With r2SCAN, we obtain for Al₇Ag₂Mg₃ in R3̄m a resistivity times mean free path along worst axis of 28.0 ×10⁻¹⁶ Ω m².

With r2SCAN, we obtain for Zn₄Pd in Cmmm a resistivity times mean free path along worst axis of 11.3 ×10⁻¹⁶ Ω m².

Calculations on IrSr₂N in P4/mmm with r2SCAN+rVV10 yield a resistivity times mean free path along worst axis of 68.2 ×10⁻¹⁶ Ω m².

Calculations on Fe2Pd3 in Cmcm with r2SCAN yield a resistivity times mean free path along worst axis of 14.4 ×10⁻¹⁶ Ω m² and a spin polarisation of current of 71 %.

Calculations on Sr₄NTe₂ in I4/mmm with r2SCAN+rVV10 yield a resistivity times mean free path along worst axis of 93.9 ×10⁻¹⁶ Ω m².

With r2SCAN, we obtain for Sm4Co3Ga16 in P4/mmm a resistivity times mean free path along worst axis of 103 ×10⁻¹⁶ Ω m².

Calculations on AuPt₂Sr₂ in Immm with r2SCAN yield a resistivity times mean free path along worst axis of 35.4 ×10⁻¹⁶ Ω m².

Calculations on Co₁₇Sm₂H₃ in R3̄m with r2SCAN yield a resistivity times mean free path along worst axis of 21.6 ×10⁻¹⁶ Ω m² and a spin polarisation of current of 79 %.

With r2SCAN, we obtain for YZrS in P4/nmm a resistivity times mean free path along worst axis of 36.7 ×10⁻¹⁶ Ω m².

With r2SCAN, we obtain for Ga₇Ag₁₂Mg₂ in P3̄ a resistivity times mean free path along worst axis of 15.1 ×10⁻¹⁶ Ω m².

Calculations on W₂CsO₆ in I4₁/amd with r2SCAN+U yield a resistivity times mean free path along worst axis of 993 ×10⁻¹⁶ Ω m² and a spin polarisation of current of 100 %.

With r2SCAN, we obtain for Ir₉RuFe₂ in P4/mmm a resistivity times mean free path along worst axis of 16.2 ×10⁻¹⁶ Ω m².

Calculations on Ga₅WTi₆ in C2/m with r2SCAN yield a resistivity times mean free path along worst axis of 22.9 ×10⁻¹⁶ Ω m².

With r2SCAN, we obtain for Y2CoZn in P4/mmm a resistivity times mean free path along worst axis of 36.9 ×10⁻¹⁶ Ω m².

With r2SCAN, we obtain for Pd₃Mg₂Ca in P4/mmm a resistivity times mean free path along worst axis of 13.3 ×10⁻¹⁶ Ω m².

With r2SCAN, we obtain for RhHf₄N₂ in Cmcm a resistivity times mean free path along worst axis of 44.4 ×10⁻¹⁶ Ω m².